According to DD-RSH-CAM, a neutral interstitial hydrogen atom (H_i) in trigonal Cl6 Hg1 In1 Tl1 (P312, #149) (calculated in a cell of 27 atoms) has a theoretical occupied-unoccupied gap of 2.369 eV, a net spin magnetization integrated over the cell of 1 Bohr magnetons and a largest atomic spin magnetic moment of 0.474 Bohr magnetons.

According to PET-OMat-S (machine-learned potential), tetragonal Ag4 Au5 Pt1 (P4/mmm, #123) (remark: without LO-TO splitting) has a highest-frequency Γ mode without LO–TO splitting of 154 1/cm.

According to HSE06, yttrium on the gadolinium site (Y_Gd) (3-fold site) in monoclinic C1 Gd3 I3 (P21/m, #11) (1 of 12 replaced) has a net spin magnetization integrated over the cell of 79.71 Bohr magnetons and a largest atomic spin magnetic moment of 7.121 Bohr magnetons.

At the SevenNet-l3i5 (machine-learned potential) level, S substituting for N (site 1 of 2) in Sc10Ge4N3 (I4/mmm) (1 in 6) shows a substitution energy of 1.96 eV.

At the vdW-DF3-opt2 level, hexagonal Ca1 Ge1 Zn1 (P-6m2, #187) (remark: doubtful: it includes the strain energy of another functional's geometry) shows an E_f of -0.56 eV per atom.

According to r²SCAN, the neutral gallium vacancy (V_Ga) (next to 4 N) in monoclinic Al3 Ga1 N3 P1 (Cm, #8) (relative to the pure elements, supercell of 32 atoms) has an energy of formation of 5.74 eV.

At the r2SCAN+rVV10 level, a sheet of ScInS3 (P21/m) (2 layers) shows a direction-averaged hole mass m_h (harmonic mean) of 1.525 m_0.

According to GGA-PBEsol, Bi substituting for Ni in NiWO4 (P2/c) (1 in 4) (remark: not the ground state) has a net spin magnetization integrated over the cell of 5 Bohr magnetons and a largest atomic spin magnetic moment of 1.430 Bohr magnetons.

At the rVV10 level, a sheet of ScOI (C2/m) (1 layer) shows a direction-averaged hole mass m_h (harmonic mean) of 0.474 m_0.

According to HSE06, germanium on the arsenic site (Ge_As) in tetragonal As2 In4 N1 P1 (P-42m, #111) (1 of 8 replaced) has a density of states within about 0.4 eV of the Fermi energy of 0.112 states/eV per atom.

At the GGA-PBEsol level, Si substituting for Co in D019 WCo3 (P63/mmc) (1 in 18) shows a substitution energy of -0.59 eV.

According to r²SCAN, the (100) surface of monoclinic Al4 Cu3 Ir4 Mo1 (C2, #5) (8.1 Å thin film) has a work function φ of 4.74 eV.

At the HSE06 level, the (100) surface of Sc2Mn2CSi2 (I4/mmm) (9.4 Å film) shows a density of states within about 0.2 eV of the Fermi energy of 0.296 states/eV per atom, a spin polarization P close to the Fermi level of 26.36 % and a largest atomic spin magnetic moment of 3.342 Bohr magnetons.

At the HISS level, the (100) surface of tetragonal Ag2 Ga1 In1 Te4 (I-42m, #121) (9.4 Å thin film) shows a VBM depth below vacuum of 5.28 eV.

According to HSE12s, monoclinic Ru1 Zr5 (C2/m, #12) has a density of states within about 0.4 eV of the Fermi energy of 0.886 states/eV per atom.

At the LDA level, the (311) surface of L12 ScRh3 (4.7 Å thin film) shows a density of states within about 0.2 eV of the Fermi energy of 1.693 states/eV per atom.

At the r²SCAN level, a neutral In vacancy in CaCu4In (F-43m) (24-atom cell) shows a mean outward relaxation of the nearest neighbours around the defect of 0.015 Å and a largest displacement magnitude among host-lattice atoms of 0.263 Å.

According to optB88-vdW, a neutral copper antisite on the palladium site (Cu_Pd) (next to 4 Cu and 8 Pd) in tetragonal Cu1 Nb1 Pd6 (P4/mmm, #123) (calculated in a cell of 32 atoms) has a density of states within about 0.4 eV of the Fermi energy of 0.700 states/eV per atom.

According to r²SCAN, Sr4PbSe5 (I4/m) has an average electron effective mass of 0.26 m_0.

At the TASK level, the (100) surface of Cs2AuH5 (I4mm) (9.3 Å film) shows a VBM depth below vacuum of 2.99 eV.

At the GGA-PBEsol level, cubic Hf1 W1 Zn4 (F-43m, #216) (remark: doubtful: the average over energy may be far from the value at the Fermi level itself, and can even change the other way) shows a density of states within about 0.4 eV of the Fermi energy of 0.623 states/eV per atom.

At the r2SCAN+D3(BJ)-ATM level, a neutral interstitial lithium atom (Li_i) in trigonal F6 Na2 Ti1 (P-31m, #162) (calculated in a cell of 27 atoms) shows a net spin magnetization integrated over the cell of 1 Bohr magnetons and a largest atomic spin magnetic moment of 0.269 Bohr magnetons.

According to optB88-vdW, the (10-10) surface of hexagonal Au5 Ta1 (P-62m, #189) (12.8 Å thin film) has a density of states within about 0.2 eV of the Fermi energy of 0.603 states/eV per atom.

According to HSE06, rhombohedral Cu6 Pt1 (R-3m, #166) has a theoretical bandgap of 0.00 eV.